Simulation summary

- TaNbInC [P$\bar{6}$m2], neutral C vacancy ($\mathrm{V_{C}}$), supercell size: 32 atoms, reference: pure elements: DFT-r2SCAN formation enthalpy 2.4 eV
- ZrCoC [P$\bar{6}$2m], (10$\bar{1}$0) face, 10.3 Å thin film: DFT-HSE06 (remark: doubtful: the cells may be in different spin or electronic states, so their differences needn't come from the stated change) vacuum work function 3.6 eV
- Zr$_{3}$NbN$_{4}$ [R$\bar{3}$m], (11$\bar{2}$0) face, 8.0 Å thin film: HISS electronic density of states near the Fermi level (within about 0.2 eV) 0.394 states/eV per atom
- Mn$_{2}$FePd$_{3}$Ni$_{6}$ [Amm2], neutral Ni vacancy ($\mathrm{V_{Ni}}$) (next to 2 Fe, 2 Mn, 4 Ni and 4 Pd), 24-atom simulation cell: DFT-r2SCAN mean radial shift ⟨Δr⟩ of the defect's first neighbours (negative if inward) -0.007 Å, greatest distance moved by any host atom 0.064 Å
- Cd$_{5}$S$_{3}$Se$_{2}$ [Cm], (010) face, 8.4 Å thin film: optB88-vdW (remark: doubtful: it includes the strain energy of another functional's geometry) E$_{surf}$ 0.5 J/m^2
- In$_{3}$PAs$_{2}$ [P6$_{3}$mc], neutral interstitial F atom ($\mathrm{F_{i}}$), supercell size: 36 atoms, reference: pure elements: DFT-HSE06 (remark: doubtful: it includes the strain energy of another functional's geometry) formation enthalpy -1.7 eV
- Ba$_{3}$CaFe$_{2}$O$_{9}$ [P$\bar{3}$m1], Ni atom occupying a Fe lattice site ($\mathrm{Ni_{Fe}}$), substituted fraction x = 1/6: r2SCAN+rVV10 total spin moment m$_{s}$ of the cell 4 Bohr magnetons, maximum atom-resolved spin moment 2.394 Bohr magnetons
- SrSnP$_{2}$O$_{8}$ [P$\bar{3}$], neutral interstitial H atom ($\mathrm{H_{i}}$), 36-atom simulation cell: DFT-r2SCAN total spin moment m$_{s}$ of the cell 1 Bohr magnetons, maximum atom-resolved spin moment 0.253 Bohr magnetons
- Ba$_{2}$SrIn$_{2}$P$_{4}$ [C2/m]: DFT-r2SCAN volume per atom 28 Å3/atom
- W$_{2}$IrPt [P4/mmm], (110) face, 3.9 Å thin film: DFT-PBEsol vacuum work function 4.7 eV
- MgCd2Te3 [Cmc21], (110) surface, 13.5 Å film: DFT-HSE06 E$_{surf}$ 0.2 J/m^2
- Ba$_{3}$SrPt$_{3}$ [R$\bar{3}$], (0001) face, 12.0 Å thin film: DFT-PBEsol electronic density of states near the Fermi level (within about 0.2 eV) 0.487 states/eV per atom
- CaMg5Y4 [P4/mmm]: DFT-r2SCAN ΔE$_{f}$ -0.1 eV per atom
- Zr$_{3}$Ti$_{3}$GaSb$_{2}$ [P$\bar{6}$2m]: DFT-r2SCAN electronic density of states near the Fermi level (within about 0.4 eV) 0.506 states/eV per atom
- AuAg$_{12}$Sn$_{3}$ [Amm2], Zn atom occupying a Sn lattice site ($\mathrm{Zn_{Sn}}$) (site 1 of 2), substituted fraction x = 1/6: DFT-HSE06 electronic density of states near the Fermi level (within about 0.4 eV) 0.259 states/eV per atom
- ZrCuGa [F-43m], (110) surface, 12.5 Å film: DFT (LDA) (remark: doubtful: it includes the strain energy of another functional's geometry) E$_{surf}$ 2.2 J/m^2
- Nb$_{3}$B$_{4}$ [Immm]: WC electronic density of states near the Fermi level (within about 0.2 eV) 0.297 states/eV per atom
- CaScSe$_{2}$ [P4/mmm], (110) face, 11.2 Å thin film: DFT-PBEsol (remark: doubtful) electronic density of states near the Fermi level (within about 0.2 eV) 0.420 states/eV per atom
- MnFe$_{2}$CoNi$_{2}$ [P4mm], (110) face, 6.9 Å thin film: HSEsol (remark: doubtful) electronic density of states near the Fermi level (within about 0.2 eV) 0.321 states/eV per atom
- Zr$_{7}$C$_{2}$N$_{5}$ [C2/m], neutral Zr vacancy ($\mathrm{V_{Zr}}$) (site 4 of 4), supercell size: 42 atoms, reference: pure elements: DFT-HSE06 (remark: doubtful: it includes the strain energy of another functional's geometry) formation enthalpy 8.3 eV
- Ca$_{2}$CrN$_{3}$ [P$\bar{1}$], (100) face, 4.7 Å thin film: DFT-HSE06 valence band maximum below the vacuum level 3.2 eV
- Cs$_{3}$TlK$_{4}$S$_{4}$ [Pm]: DFT-HSE06 strong-absorption onset (α = 10 μm⁻¹) 3.271 eV, reflectance R at λ = 589 nm 13.36 %, refractive index n (λ = 589 nm) 2.152, extinction coefficient k at 589 nm 0.000, refractive index n (λ = 193 nm) 1.607, extinction coefficient k at 193 nm 1.022
- Sr$_{2}$PdIn$_{2}$, (001)-oriented film, thickness ≈ 11 Å, indices referred to the ordered cell, Al substituted for the outermost In: TASK electronic density of states near the Fermi level (within about 0.2 eV) 0.586 states/eV per atom
- InAu$_{2}$SbBi$_{2}$ [R3m], (11$\bar{2}$0) face, 7.1 Å thin film: DFT-PBEsol vacuum work function 4.3 eV
- IrIn6 [P4/mmm], Ag substituting for Ir, 1 in 4: DFT-r2SCAN (remark: doubtful) ΔE$_{sub}$ 0.8 eV
- HfTiVTa2C5 [Pm]: DFT-HSE06 electronic density of states near the Fermi level (within about 0.4 eV) 0.242 states/eV per atom, formation energy referenced to the R3m phases of Ti$_{2}$VTa$_{2}$C$_{5}$ and Hf$_{2}$VTa$_{2}$C$_{5}$ 14.72 meV per atom
- MnCo5Al4 [P4/mmm], neutral Co vacancy (site 1 of 3), 40-atom cell, from the pure elements: r2SCAN+rVV10 formation enthalpy 1.5 eV
- TaNiP [Pnma], (010) face, 7.1 Å thin film: HISS+SOC vacuum work function 4.5 eV
- La$_{2}$MoO$_{5}$ [I4/m], Sb atom occupying a Mo lattice site ($\mathrm{Sb_{Mo}}$), substituted fraction x = 1/4: r2SCAN+rVV10 ΔE$_{sub}$ 2.4 eV
- InSiS$_{3}$ [C2/m]: r2SCAN+rVV10 computed lowest direct bandgap 2.030 eV
- DyAl$_{3}$B$_{4}$O$_{12}$ [R32], neutral O vacancy ($\mathrm{V_{O}}$) (site 1 of 3), supercell size: 40 atoms, reference: pure elements: DFT-PBEsol formation enthalpy 6.6 eV
- Nb$_{4}$VMn$_{5}$ [P4/mmm], (110) face, 4.2 Å thin film: DFT-r2SCAN (remark: doubtful) E$_{surf}$ 2.1 J/m^2